Calculated properties

crystal; case; theory; calculated gap between the filled and empty levels at Γ [eV]
free-standing monolayer 1H-MoSe2 with O in place of one Se of the upper face; 81-atom periodic sheet; HSE06-D3(BJ) on r2SCAN+rVV10 geometries; 1.89